HSE06-D3(BJ)//r2SCAN+rVV10 gives the reaction SiH4(g) → SiH3* + H* (dissociative adsorption; SiH3 goes to the N atom and H to the Al atom) at two bonded surface atoms (bare Al and bare N) on clean AlN(11-20) (1.07 nm² cell) (remark: r2SCAN+rVV10 missed its lab check on barriers) an activation barrier (from the adsorbed state) of 0.07 eV, a transition-state energy (relative to the separated reactants) of -0.97 eV and a reverse barrier of 0.95 eV.